Compound & Space group & System & Method & Remark & Result \\
\hline
rhombohedral Bi2Se3 & R-3m, #166 & interstitial Cl & r2SCAN+rVV10 & - & nearest-neighbour Cl–Se distance, charge state +1 2.64 Å \\
clean bixbyite Y2O3(111) & - & reaction Y* + 3 HCl(g) + 2 NH3(g) → Y vacancy holding 3 H + YCl3(NH3)2(g) at a top Y atom (originally bonded to 5 O), 1.94 nm² cell & ωB97M-V//r2SCAN+rVV10 & not checked against measurements & energy of the overall reaction per atom removed -2.84 eV \\
CC(O)CHC(O)O on Pt(111) & - & - & RPBE//rev-vdW-DF2 & the same calculation in rev-vdW-DF2 missed its lab check & energy of formation from CH4(g), H2O(g) and H2(g) 9.03 eV \\
h-BN & - & pair made of N-site O and interstitial H, at the measured lattice, charge +1, Cs symmetry & PBEsol & - & bond length r(H–B) at the defect centre (96-site cell, one-point Brillouin-zone sampling) 1.331 Å; average distance between the defect O and its 2 neighbouring B atoms in a supercell of 96 lattice sites sampled at a single k-point 1.465 Å \\